First-principles data

[HSE12s] TiRh (P4/mmm), under uniaxial strain of -3% in the [001] direction: theoretical energy band gap = 0.0 eV; vs lab value: unstrained TiRh (phase not stated): band gap = 0 eV (a metal, no gap)
[HSE06] InGa3Sb3As7 (R3m), lattice fixed to that of InGa3Al3As7: theoretical energy band gap = 0.0 eV
[r2SCAN] YAg2Pb2 (I4/mmm): theoretical energy band gap = 0.0 eV
[HSE06] VTe2 (P63mc), +2.25% biaxial strain in the (0001) plane, other dimensions held: theoretical energy band gap = 0.0 eV